DFT results

cleavage of Si₂Cl₆* to 2 SiCl₃* on Si-terminated TaSi₂(101̄2) at 6.5 CH₃ nm⁻² precoverage, 1.53 nm² surface supercell by harmonic transition-state theory on optB88-vdW//rev-vdW-DF2 (remark: the same calculation in rev-vdW-DF2 missed its lab check on clean surfaces' barriers; the surface itself rearranges; the barrier may be too low, as DFT didn't follow the whole path; may be too fast, as any rise to the separated fragments isn't counted) => log10 of the forward rate constant in s⁻¹ (200 °C) -5.0, log10 of the forward rate constant in s⁻¹ (300 °C) -1.6, log10 of the forward rate constant in s⁻¹ (400 °C) 0.8, log10 of the reaction probability per collision from the gas (300 °C, if the layer doesn't block it) -13.0